Calculations on FePtNi<sub>2</sub> [No. 65] with DFT-r2SCAN (remark: doubtful: it includes the strain energy of another functional's geometry) yield an E<sub>form</sub> of -0.14 eV per atom.
Calculations on TiVSi2 [Pmmm] with PET-OMat-S (machine-learned potential) yield an E<sub>form</sub> of -0.41 eV per atom.
With DFT-PBE, we obtain for a two-dimensional crystal of CuSnO<sub>2</sub> an E<sub>form</sub> of -0.80 eV per atom.
With PET-OMat-S (machine-learned potential), we obtain for Sn<sub>2</sub>CGe [No. 115] an E<sub>form</sub> of 0.60 eV per atom.
Calculations on Ta<sub>3</sub>WO<sub>8</sub> [No. 65] with optB86b-vdW (remark: doubtful: it includes the strain energy of another functional's geometry) yield an E<sub>form</sub> of -2.60 eV per atom.
With DFT-PBEsol, we obtain for CoNi<sub>6</sub>Cu [No. 123] an E<sub>form</sub> of 0.01 eV per atom.
Calculations on ZrTaSi<sub>2</sub> [No. 47] with DFT-PBE yield an E<sub>form</sub> of -0.36 eV per atom.
Calculations on Mg<sub>6</sub>As<sub>2</sub>BiSb [No. 40] with SevenNet-l3i5 (machine-learned potential) yield an E<sub>form</sub> of -0.39 eV per atom.
With optB88-vdW, we obtain for Rb4ZrSe4 [P-43m] (remark: doubtful: it includes the strain energy of another functional's geometry) an E<sub>form</sub> of -1.31 eV per atom.
With PET-OMAD-S (machine-learned potential), we obtain for cadmium diarsenide [No. 98] an E<sub>form</sub> of -0.04 eV per atom. In the lab, it shows a formation enthalpy of -18 kJ/mol.
With r2SCAN+D4, we obtain for CuGaCl<sub>4</sub> [No. 65] (remark: doubtful: it includes the strain energy of another functional's geometry) an E<sub>form</sub> of -1.01 eV per atom.
Calculations on Ga<sub>2</sub>PI [No. 156] with DFT (LDA) yield an E<sub>form</sub> of -0.21 eV per atom.